First-principles data

Q: What does r2SCAN give for Np3Rh4P4 (Immm)?
A: The magnetization M is 0.35 μ_B/atom.

Task: estimate the r2SCAN + spin-orbit coupling result for BaNiF6 (R-3m).
Answer: SOC-induced valence-band spin splitting 0.00 meV, spin-splitting coefficient α_VB 0.00 eV Å, spin splitting of the conduction band 0.00 meV and spin-splitting strength α in the conduction band 0.00 eV Å

Q: What does r2SCAN shifted to the HSE06 gap give for MgTi2O5 (C2/c)?
A: The long-wavelength limit of the optical refractive index n_∞ is 2.17, the high-frequency dielectric constant ε_∞ is 4.72, the index of refraction n for 589 nm light is 2.24, the zero-frequency electronic birefringence Δn(0) is 0.093, the birefringence value (Δn) at λ = 589 nm is 0.108 and the Abbe no. is 23.
In the lab, MgTi2O5 (Cmcm) shows a refractive index of 2.11 (at 589 nm, least principal value).

Task: estimate the r2SCAN result for NdIrIn2 (Cmcm) (remark: metallic, and in good metals electrons carry most of the heat).
Answer: κ_e (Wiedemann–Franz, 300 K) 18 W/(m K), B/G 2.98, longitudinal acoustic velocity 3.66 km/s, transverse acoustic velocity 1.76 km/s, average elastic wave velocity v_m 1.98 km/s, T_Debye 208 K and lower limit of lattice thermal conductivity 0.50 W/(m K)